[transition-state theory on r2SCAN+rVV10] clean Ru(0001), reaction Ru(dmbd)(CO)3 → C9H9O3Ru* + H* (by C-H scission; Ru(dmbd)(CO)3 = tricarbonyl(2,3-dimethylbutadiene)ruthenium) at a full inhibitor layer of butanethiol (bound by BuSH → C4H9S* + ½ H2; 5.7 per nm²), 1.57 nm² periodic slab, gas held at 10 Pa (remark: not checked against measurements; a structure isn't fully relaxed; from a constrained structure, not a true saddle; the final products' energy is unknown; with estimated vibrations): log10 of the net rate per site in s⁻¹ at 150 °C, ignoring competing reactions = -78.9, log10 of the net rate per site in s⁻¹ at 250 °C, ignoring competing reactions = -64.3, log10 of the net rate per site in s⁻¹ at 350 °C, ignoring competing reactions = -54.4
[transition-state theory on ωB97M-V//r2SCAN+rVV10] amorphous TiO2 with 4.1 OH per nm², reaction O-H* + HfCl4 → O-HfCl3* + HCl at a full inhibitor layer of trimethoxy(propyl)silane (bound by Si(nPr)(OMe)3 + H* → SiC5H13O2* + CH4O; 2.0 per nm²), 1.46 nm² cell, gas at 10 Pa (remark: not checked against measurements; from a constrained structure, not a true saddle; one patch of a glass that a learned potential made; the rate leaves out the wait in a deeper state, so may be far too fast; the top may be a constrained point on the way into the layer; with estimated vibrations): log10 of the net rate per site in s⁻¹ at 150 °C, ignoring competing reactions = 1.1, log10 of the net rate per site in s⁻¹ at 250 °C, ignoring competing reactions = 3.3, log10 of the net rate per site in s⁻¹ at 350 °C, ignoring competing reactions = 3.4